Calculated properties

Rh2O3(II)-type chromium sesquioxide | r2SCAN+U | magnetization M 0.00 μB/atom
monoclinic Mn$_2$CoRhP$_2$ (P2$_1$/m) | GGA-PBE | magnetization M 1.01 μB/atom
cubic Ra$_2$AcPaO$_6$ (Fm-3m) | r²SCAN | cell volume per atom 19.7 Å³ per atom
monoclinic barium calcium tungsten oxide (Ba$_2$CaWO$_6$) (C2/m) | r2SCANh | formation energy from the elements -3.06 eV/atom